At the DFT (PBEsol) level, the hexagonal TiNb<sub>2</sub>N<sub>3</sub> (11-20) surface [P-6m2] (5.8 Å film) shows an electron work function of 4.0 eV.